{"compound": "Ni3Co3Cr2", "space_group": "Fmmm, no. 69", "method": "PET-OMat-S (machine-learned potential)", "volume [Å³/atom]": 10.9}
{"compound": "Co4MnTi", "space_group": "F-43m, no. 216", "method": "DFT (PBEsol)", "density of states within about 0.4 eV of the Fermi level [states/eV per atom]": 1.175, "spin polarisation near the Fermi level [%]": -39.75, "largest spin moment on one atom [μB]": 3.378}
{"compound": "Sn3Si6C(100) surface", "space_group": "Imm2, no. 44", "system": "7.8 Å film", "method": "HSE06 hybrid DFT", "work function [eV]": 4.46}
{"compound": "CoIr3(100) surface", "space_group": "I4/mmm, no. 139", "system": "5.6 Å film", "method": "r2SCAN meta-GGA", "work function [eV]": 5.31}
{"compound": "Fe4AsPO11", "space_group": "P1, no. 1", "method": "HSE06 hybrid DFT", "remark": "not the ground state", "calculated band gap [eV]": 2.36}
{"compound": "Mg6Se4TeS", "space_group": "Cm, no. 8", "method": "SCAN", "remark": "doubtful: it includes the strain energy of another functional's geometry", "energy of mixing from Mg3Se2Te and Mg3Se2S in the P3m1 structure [meV/atom]": 2.497}
{"compound": "RbCaCl3", "space_group": "P4/mbm", "method": "r2SCAN meta-GGA", "energy of formation [eV/atom]": -2.56}
{"compound": "ZrTeS4", "space_group": "P2/m, no. 10", "system": "freestanding sheet, 4 layers", "method": "rVV10", "remark": "doubtful", "hole mass (harmonic mean over directions) [m_e]": 0.185}
{"compound": "ZnMgS2(110) surface", "space_group": "I-42d, no. 122", "system": "9.8 Å film", "method": "TM", "electron affinity [eV]": 3.19}
{"compound": "GaCo3(100) surface", "space_group": "I4/mmm, no. 139", "system": "5.4 Å film", "method": "r2SCAN meta-GGA", "density of states within about 0.2 eV of the Fermi level [states/eV per atom]": 0.610, "spin polarisation near the Fermi level [%]": -46.04, "largest spin moment on one atom [μB]": 1.921}
{"compound": "hexagonal LaH3O3", "method": "GW (G₀W₀@PBEsol)", "calculated band gap [eV]": 5.35}
{"compound": "Zn6Au2CuTa3", "space_group": "Cmmm, no. 65", "method": "SevenNet-0 (machine-learned potential)", "volume [Å³/atom]": 15.6}
{"compound": "Sc2Te5S", "space_group": "Cm, no. 8", "method": "rev-vdW-DF2", "energy of formation [eV/atom]": -0.78}
{"compound": "Fe3PdNi6", "space_group": "P21/m", "system": "(100) surface, 12.6 Å film", "method": "DFT (PBEsol)", "surface energy [J/m2]": 2.48}
{"compound": "LaUAs2", "space_group": "P4/mmm", "method": "MGGAC", "density of states within about 0.2 eV of the Fermi level [states/eV per atom]": 0.676, "mean Fermi velocity [10⁵ m/s]": 2.326, "spin polarisation near the Fermi level [%]": 71.54, "largest spin moment on one atom [μB]": 2.486}
{"compound": "CsH(10-10) surface", "space_group": "P6_3/mmc, no. 194", "system": "11.2 Å film", "method": "HSE06 hybrid DFT", "surface energy [J/m2]": 0.16}
{"compound": "CuLaMgP2(11-20) surface", "space_group": "P3m1, no. 156", "system": "4.1 Å film", "method": "HSE06 hybrid DFT", "mean distance to the nearest neighbour [Å]": 2.475, "distance between the film's outermost nuclei [Å]": 2.099, "shortest distance between two atoms [Å]": 2.344}
{"compound": "SnPd4Mg5", "space_group": "P4/mmm, no. 123", "method": "r2SCAN meta-GGA", "volume [Å³/atom]": 17.3}
{"compound": "CdSiPAs", "space_group": "I2_12_12_1, no. 24", "system": "Bi dopant on an As site (BiAs), 6.25% Bi", "method": "HSE06 hybrid DFT", "calculated widest gap near the Fermi level [eV]": 1.719, "calculated gap between filled and empty levels [eV]": 1.719}
{"compound": "SnAgSiAs3", "space_group": "P1, no. 1", "method": "DFT (PBEsol)", "volume [Å³/atom]": 24.5}
{"compound": "Ni2RuCoSi2", "space_group": "Pmn2_1, no. 31", "method": "PBEsol+SOC", "net moment [μB/atom]": 0.18}
{"compound": "PtB(10-10) surface", "space_group": "P-3m1, no. 164", "system": "13.3 Å film", "method": "r2SCAN meta-GGA", "mean distance to the nearest neighbour [Å]": 2.037, "distance between the film's outermost nuclei [Å]": 11.28, "shortest distance between two atoms [Å]": 1.891}
{"compound": "Mg3Ca(0001) surface", "space_group": "P6_3/mmc, no. 194", "system": "10.6 Å film", "method": "optB88-vdW", "work function [eV]": 3.71}
{"compound": "MoTi", "space_group": "Pmmn, no. 59", "method": "BLYP", "calculated band gap [eV]": 0.00}
{"compound": "Ga2In2AsSb3", "space_group": "P3m1, no. 156", "method": "r2SCAN meta-GGA", "volume [Å³/atom]": 30.5}
{"compound": "GaNiF6", "space_group": "R-3, no. 148", "system": "Ge dopant on a Ga site (GeGa), 1 in 4", "method": "DFT (PBEsol)", "lattice constant a [Å]": 4.900, "lattice constant c [Å]": 13.04, "mean distance from the doped site to its 6 nearest neighbours [Å]": 1.814, "change in volume per atom [%]": 1.043}
{"compound": "Sc5RbSe8", "space_group": "C2/m, no. 12", "method": "r2SCAN meta-GGA", "volume [Å³/atom]": 25.9}
{"compound": "NbTa2P3", "space_group": "R32, no. 155", "method": "DFT (PBEsol)", "volume [Å³/atom]": 15.5}
{"compound": "Ir3Co3Cr2", "space_group": "Fmmm, no. 69", "method": "r2SCAN meta-GGA", "remark": "doubtful", "density [g/cm³]": 13.95, "mean distance to the nearest neighbour [Å]": 2.601, "lattice constant a [Å]": 7.228, "lattice constant b [Å]": 7.484, "lattice constant c [Å]": 7.549, "mean distance from Ir to its 12 nearest neighbours [Å]": 2.624}
{"compound": "ZnO", "space_group": "P3m1", "system": "Cu substituting for Zn, 1 in 18", "method": "r2SCAN meta-GGA", "net spin moment of the cell [μB]": 0.999, "largest spin moment on one atom [μB]": 0.617}
{"compound": "Mo5WSi2", "space_group": "P-4m2", "method": "MS2", "energy of formation [eV/atom]": -0.21}
{"compound": "Ba4SrAu", "space_group": "P21/m", "system": "(010) surface, 12.5 Å film", "method": "DFT (PBEsol)", "work function [eV]": 2.34}